Calculations on LiCa4B3N6 [Im-3m] (at 300 K) with DFT-r2SCAN yield a coherence contribution to lattice thermal conductivity in percent of 9.

Calculations on Li2B2S5 [Cmcm] (at 300 K) with DFT-r2SCAN yield a coherence contribution to lattice thermal conductivity in percent of 8.

With DFT-r2SCAN, we obtain for herbertsmithite (Cu3Zn(OH)6Cl2) (at 300 K) a coherence contribution to lattice thermal conductivity in percent of 7.

With DFT-r2SCAN, we obtain for skutterudite CeFe4P12 (at 600 K) a coherence contribution to lattice thermal conductivity in percent of 5.

With DFT-r2SCAN, we obtain for SrCaB5O9Cl·H2O [P1] (at 300 K) a coherence contribution to lattice thermal conductivity in percent of 23.